Computed values

aqueous half-reaction [Ru(C6H5N3)(H2O)5]³⁺ + e⁻ ⇌ [Ru(C6H5N3)(H2O)5]²⁺, ligand, in any protonation state: benzotriazole
functional: LC-ωPBE-D3(BJ)/SMD//B3LYP-D4 with no outer waters and a literature proton hydration energy
remark: the same calculation in ωB97M-V/SMD missed its lab check; the method's mean absolute error on like measurements is 0.44 V
E° vs SHE: 0.83 V

aqueous half-reaction [Cu(C3H6NO3)(H2O)4]⁺ + e⁻ ⇌ [Cu(C3H6NO3)(H2O)2] + 2 H2O, ligand, in any protonation state: L-serinate
functional: r2SCAN-D4/SMD//B3LYP-D4 with no outer waters and a literature proton hydration energy
remark: the same calculation in ωB97M-V/SMD missed its lab check; the method's mean absolute error on like measurements is 0.26 V; a structure keeps a stray imaginary mode
E° vs SHE: -0.18 V

reduction half-cell [Pt(OH)3(H2O)3]⁺ + 2 e⁻ ⇌ [Pt(OH)3(H2O)]⁻ + 2 H2O (aqueous)
functional: ωB97M-V/SMD//B3LYP-D4 with 12 explicit outer waters plus a DLPNO-CCSD(T) correction found without them
remark: the method's mean absolute error on like measurements is 0.09 V
E° vs SHE: 0.51 V

the aqueous half-reaction [MoF2(OH)3(H2O)]⁻ + H⁺ + e⁻ ⇌ [MoF2(OH)2(H2O)2]⁻
functional: PBE0-D3(BJ)/SMD//B3LYP-D4 with no outer waters
remark: the same calculation in ωB97M-V/SMD missed its lab check; the method's mean absolute error on like measurements is 0.38 V
E° vs SHE: -0.57 V

aqueous half-reaction [Ru(C2H7NO)(H2O)4]³⁺ + e⁻ ⇌ [Ru(C2H7NO)(H2O)4]²⁺, ligand, in any protonation state: ethanolamine
functional: ωB97M-V/SMD//B3LYP-D4 with 12 explicit outer waters
remark: the method's mean absolute error on like measurements is 0.19 V
E° vs SHE: 0.20 V

reduction half-cell [AuCl2(H2O)2]⁺ + 2 e⁻ ⇌ [AuCl2]⁻ + 2 H2O (aqueous)
functional: ωB97M-V/SMD//B3LYP-D4 with no outer waters and a literature proton hydration energy
remark: this method missed its lab check; the method's mean absolute error on like measurements is 0.49 V
E° vs SHE: 1.84 V

aqueous half-reaction [Cu(C3H2O4)(H2O)3] + e⁻ ⇌ [Cu(C3H2O4)(H2O)2]⁻ + H2O, ligand, in any protonation state: malonate
functional: r2SCAN-D4/SMD//B3LYP-D4 with 12 explicit outer waters
remark: the method's mean absolute error on like measurements is 0.30 V
E° vs SHE: -0.30 V

the aqueous half-reaction [MoOF4(H2O)] + e⁻ ⇌ [MoOF4(H2O)]⁻
functional: PBE0-D3(BJ)/SMD//B3LYP-D4 with 12 explicit outer waters
remark: the method's mean absolute error on like measurements is 0.19 V
E° vs SHE: 1.20 V

aqueous half-reaction [Pd(OH)6]²⁻ + 2 H⁺ + 2 e⁻ ⇌ [Pd(OH)4]²⁻ + 2 H2O
functional: DLPNO-CCSD(T)/CBS//B3LYP-D4 plus ωB97M-V/SMD solvation with no outer waters
remark: the same calculation in ωB97M-V/SMD missed its lab check; the method's mean absolute error on like measurements is 0.29 V
E° vs SHE: 1.36 V

aqueous half-reaction [MnCl3(H2O)3] + e⁻ ⇌ [MnCl3(H2O)2]⁻ + H2O
functional: PBE0-D3(BJ)/SMD//B3LYP-D4 with no outer waters and a literature proton hydration energy
remark: the same calculation in ωB97M-V/SMD missed its lab check; the method's mean absolute error on like measurements is 0.38 V
E° vs SHE: 1.22 V

aqueous half-reaction [MoO2(H2O)4]²⁺ + H⁺ + e⁻ ⇌ [MoO(OH)(H2O)4]²⁺
functional: r2SCAN-D4/SMD//B3LYP-D4 with 12 explicit outer waters
remark: the method's mean absolute error on like measurements is 0.30 V
E° vs SHE: -0.01 V

aqueous half-reaction [Cu(C3H4N2)(H2O)5]²⁺ + e⁻ ⇌ [Cu(C3H4N2)(H2O)3]⁺ + 2 H2O, ligand, in any protonation state: pyrazole
functional: r2SCAN-D4/SMD//B3LYP-D4 with no outer waters and a literature proton hydration energy
remark: the same calculation in ωB97M-V/SMD missed its lab check; the method's mean absolute error on like measurements is 0.26 V
E° vs SHE: 0.46 V

the aqueous half-reaction [CeO(H2O)6]²⁺ + H2O + H⁺ + e⁻ ⇌ [Ce(OH)(H2O)7]²⁺
functional: ωB97M-V/C-PCM//B3LYP-D4 with no outer waters
remark: the same calculation in ωB97M-V/SMD missed its lab check
E° vs SHE: 1.61 V

aqueous half-reaction [Te(OH)6] + 2 e⁻ ⇌ [TeO2(OH)2]²⁻ + 2 H2O
functional: ωB97M-V/SMD//B3LYP-D4 with no outer waters and a literature proton hydration energy
remark: this method missed its lab check; the method's mean absolute error on like measurements is 0.49 V
E° vs SHE: 0.25 V

the aqueous half-reaction [VOCl(OH)(H2O)3]⁺ + e⁻ ⇌ [VOCl(OH)(H2O)2] + H2O
functional: ωB97M-V/SMD//B3LYP-D4 with 12 explicit outer waters
remark: the method's mean absolute error on like measurements is 0.19 V
E° vs SHE: 1.41 V

the aqueous half-reaction [Au(OH)2(H2O)2]⁺ + 2 H⁺ + 2 e⁻ ⇌ [Au(H2O)2]⁺ + 2 H2O
functional: PBE0-D3(BJ)/SMD//B3LYP-D4 with no outer waters
remark: the same calculation in ωB97M-V/SMD missed its lab check; the method's mean absolute error on like measurements is 0.38 V
E° vs SHE: 1.42 V

aqueous half-reaction [Cu(OH)4]⁻ + H⁺ + e⁻ ⇌ [Cu(OH)3(H2O)]⁻
functional: ωB97M-V/C-PCM//B3LYP-D4 with no outer waters
remark: the same calculation in ωB97M-V/SMD missed its lab check
E° vs SHE: 1.48 V

the aqueous half-reaction [WO(OH)4(H2O)]⁻ + H⁺ + e⁻ ⇌ [W(OH)5(H2O)]⁻
functional: ωB97M-V/SMD//B3LYP-D4 with 12 explicit outer waters
remark: the method's mean absolute error on like measurements is 0.19 V
E° vs SHE: -0.94 V

the aqueous half-reaction [SnF(OH)3(H2O)2] + 2 H⁺ + 2 e⁻ ⇌ [SnF(OH)(H2O)2] + 2 H2O
functional: DLPNO-CCSD(T)/CBS//B3LYP-D4 plus ωB97M-V/SMD solvation with no outer waters
remark: the same calculation in ωB97M-V/SMD missed its lab check; the method's mean absolute error on like measurements is 0.29 V
E° vs SHE: 0.25 V

the aqueous half-reaction [VOCl(OH)(H2O)2] + H2O + H⁺ + e⁻ ⇌ [VCl(OH)2(H2O)3]
functional: PBE0-D3(BJ)/SMD//B3LYP-D4 with 12 explicit outer waters
remark: the method's mean absolute error on like measurements is 0.19 V
E° vs SHE: 0.34 V

the aqueous half-reaction [VO(OH)(H2O)4]²⁺ + H⁺ + e⁻ ⇌ [VO(H2O)5]²⁺
functional: ωB97M-V/C-PCM//B3LYP-D4 with no outer waters
remark: the same calculation in ωB97M-V/SMD missed its lab check
E° vs SHE: 1.93 V

aqueous half-reaction [Mn(OH)4(H2O)2]⁻ + H⁺ + e⁻ ⇌ [Mn(OH)3(H2O)]⁻ + 2 H2O
functional: ωB97M-V/SMD//B3LYP-D4 with no outer waters
remark: this method missed its lab check; the method's mean absolute error on like measurements is 0.49 V; a structure keeps a stray imaginary mode
E° vs SHE: 0.51 V

the aqueous half-reaction [Ru(NH3)5(H2O)]³⁺ + e⁻ ⇌ [Ru(NH3)5(H2O)]²⁺
functional: r2SCAN-D4/SMD//B3LYP-D4 with 12 explicit outer waters
remark: the method's mean absolute error on like measurements is 0.30 V
E° vs SHE: -0.10 V

the aqueous half-reaction [VOF(OH)(H2O)3]⁺ + H⁺ + e⁻ ⇌ [VOF(H2O)4]⁺
functional: r2SCAN-D4/SMD//B3LYP-D4 with 12 explicit outer waters
remark: the method's mean absolute error on like measurements is 0.30 V
E° vs SHE: 0.67 V

single-electron reduction of the [Ru(C2O4)(H2O)4]⁺ cation to its neutral form in water, ligand, in any protonation state: oxalate
functional: ωB97M-V/SMD//B3LYP-D4 with 12 explicit outer waters
remark: the method's mean absolute error on like measurements is 0.19 V
E° vs SHE: -0.03 V

aqueous half-reaction [Cu(C2H3N3)2(H2O)3]²⁺ + e⁻ ⇌ [Cu(C2H3N3)2]⁺ + 3 H2O, ligand, in any protonation state: 1,2,4-triazole
functional: LC-ωPBE-D3(BJ)/SMD//B3LYP-D4 with no outer waters and a literature proton hydration energy
remark: the same calculation in ωB97M-V/SMD missed its lab check; the method's mean absolute error on like measurements is 0.44 V
E° vs SHE: 1.02 V

aqueous half-reaction [VO2(H2O)4]⁺ + e⁻ ⇌ [VO(OH)2(H2O)2] + H2O
functional: ωB97M-V/SMD//B3LYP-D4 with 12 explicit outer waters
remark: the method's mean absolute error on like measurements is 0.19 V
E° vs SHE: 0.86 V

aqueous half-reaction [Sn(OH)4(H2O)2] + 2 H⁺ + 2 e⁻ ⇌ [Sn(OH)2(H2O)] + 3 H2O
functional: PBE0-D3(BJ)/SMD//B3LYP-D4 with no outer waters
remark: the same calculation in ωB97M-V/SMD missed its lab check; the method's mean absolute error on like measurements is 0.38 V
E° vs SHE: 0.38 V

aqueous half-reaction [PtCl3(OH)3]²⁻ + 2 H⁺ + 2 e⁻ ⇌ [PtCl3(OH)]²⁻ + 2 H2O
functional: r2SCAN-D4/SMD//B3LYP-D4 with 12 explicit outer waters
remark: the method's mean absolute error on like measurements is 0.30 V
E° vs SHE: 0.80 V

half-cell reaction [SbF3(OH)3]⁻ + 2 H⁺ + 2 e⁻ ⇌ [SbF3(OH)]⁻ + 2 H2O (aqueous)
functional: LC-ωPBE-D3(BJ)/SMD//B3LYP-D4 with no outer waters
remark: the same calculation in ωB97M-V/SMD missed its lab check; the method's mean absolute error on like measurements is 0.44 V
E° vs SHE: 0.49 V

the aqueous half-reaction [Au(C2O4)(OH)(H2O)] + 2 e⁻ ⇌ [Au(C2O4)(OH)]²⁻ + H2O, ligand, in any protonation state: oxalate
functional: PBE0-D3(BJ)/SMD//B3LYP-D4 with 12 explicit outer waters
remark: the method's mean absolute error on like measurements is 0.19 V
E° vs SHE: 0.91 V

aqueous half-reaction [VO3Cl]²⁻ + H2O + H⁺ + e⁻ ⇌ [VOCl(OH)3]²⁻
functional: PBE0-D3(BJ)/SMD//B3LYP-D4 with 12 explicit outer waters
remark: the method's mean absolute error on like measurements is 0.19 V
E° vs SHE: 0.47 V